We ran GGA-PBEsol on Al4NP2As [Pmm2] (remark: doubtful) and found that its static dielectric constant ε0 is 12.8. When double perovskite Ba2UZnO6 (biaxially strained by +1.5% in the (001) plane) is calculated with r²SCAN, the static dielectric constant ε0 is 24.4. We ran GGA-PBEsol on GaSeS [P1, #1] (remark: doubtful) and found that its static dielectric constant ε0 is 13.4. When BeZn2SSe2 [Imm2, #44] is calculated with GGA-PBEsol, the static dielectric constant ε0 is 9.3. When BaAl2Ti2O8 [P-3, #147] is calculated with GGA-PBEsol, the static dielectric constant ε0 is 8.0. When NaH6PO6 [P212121, #19] (at 5 gigapascals) is calculated with r²SCAN, the static dielectric constant ε0 is 5.6. We ran PBEsol+D4 on CsHSe [P21/m, #11] and found that its static dielectric constant ε0 is 6.4. When SrIn2CdCl6 [R3] is calculated with GGA-PBEsol, the static dielectric constant ε0 is 16.2. We ran GGA-PBEsol on TiSiO4 [F-43m, #216] and found that its static dielectric constant ε0 is 4.9. Measurements on Ti0.5Si0.5O2 (alloy) find a static permittivity of 23 (sol-gel film calcined at 600 C, 0.5 kHz to 13 MHz, approximate). We ran GGA-PBEsol on CuAlW2O8 [P-3m1, #164] and found that its static dielectric constant ε0 is 11.2. When BaSn3O4 [P-62c, #190] is calculated with GGA-PBEsol, the static dielectric constant ε0 is 15.0. When Li2PbF6 [P321, #150] is calculated with GGA-PBEsol, the static dielectric constant ε0 is 8.5.